Computed values

CdSe4TeZn4 [Cm, monoclinic] was studied in r²SCAN, where its static dielectric constant κ equals 10.0.
Within r²SCAN, AlCsSSe [Ama2, orthorhombic] (ε_[001] = +1%, uniaxial) is found to have a static dielectric constant κ of 6.8.
Within PBEsol, CdAs2PbO6 [R3] (on the lattice of CdSb2PbO6) is found to have a static dielectric constant κ of 10.8.
Within PBEsol, ClI2Li3 [Imm2, orthorhombic] ((001) in-plane biaxial strain of +1.5%, no out-of-plane cell relaxation) is found to have a static dielectric constant κ of 5.4.
Within PBEsol, the yttrium silver selenide YAgSe2 [P-421m, tetragonal] (remark: doubtful) is found to have a static dielectric constant κ of 18.1.
In3AlP4 [R3m] (+1.5% shear strain between [11-20] and [0001]) was studied in PBEsol (remark: doubtful), where its static dielectric constant κ equals 13.0.
Within r²SCAN, RbLuS2 [P63/mmc] (on the lattice of RbScS2) is found to have a static dielectric constant κ of 10.0.
the rubidium thorium gold telluride Rb2ThAu2Te4 [C2/m, monoclinic] was studied in r²SCAN (remark: doubtful), where its static dielectric constant κ equals 11.7.